DFT results

compound & space group & system & expt. & theory & remark & WF [eV] \\
\hline
Te & P3121 & (0001) surface, 11.9 Å film & Te (P3121): work function 4.7 eV (contact potential) & HSEsol & doubtful: the step to a band edge, which was taken from another method's bands, may not hold here & 5.9 \\
Ni2Fe5 (100) surface & #12 & 8.2 Å slab & - & DFT-PBEsol & - & 4.7 \\
Ni2Co3Si10 (100) surface & #12 & 10.8 Å slab & - & DFT-r2SCAN & - & 5.0 \\
NbHfN2 (11-20) surface & #187 & 6.1 Å slab & - & DFT-PBE & - & 3.9 \\
NiPdSi2 (010) surface & #11 & 10.2 Å slab & - & DFT-PBEsol & - & 4.8 \\
zinc (001) surface & #225 & 5.8 Å slab & Zn (P63/mmc): work function 4.26 eV & DFT-PBE & doubtful: the k-mesh, or the interpolation on it, may be too coarse & 4.3 \\
molybdenum mononitride & - & (11-20)-oriented film, approximately 9 Å thick, with W on the outermost Mo sites & - & DFT-PBEsol & - & 4.7 \\
WReSe4 & Cm & sheet, 2 layers & - & optB88-vdW & - & 4.3 \\
B1 scandium monosulfide (001) surface & - & 12.9 Å slab & - & DFT-PBEsol & - & 2.9 \\
Zr6CN5 (100) surface & #12 & 14.7 Å slab & - & optB86b-vdW & - & 3.0 \\
B27 iron monoboride (001) surface & - & 4.0 Å slab & FeB (Pnma): work function 3.6 eV & DFT (LDA) & - & 5.1 \\
NbTi2N3 (001) surface & #71 & 13.6 Å slab & - & DFT-PBE & - & 3.4 \\
FeAsS & P21/c & (010) surface, 8.4 Å film & - & DFT-r2SCAN & doubtful & 4.8 \\
Zr2TaC3 & P-3m1 & (10-10) surface, 8.4 Å film & - & DFT (LDA) & - & 3.9 \\
NbTiHfN3 (110) surface & #107 & 4.4 Å slab & - & DFT-PBEsol & - & 2.9 \\
ZrNiGe2 & Pmn21 & (100) surface, 7.8 Å film & - & DFT-r2SCAN & - & 4.1 \\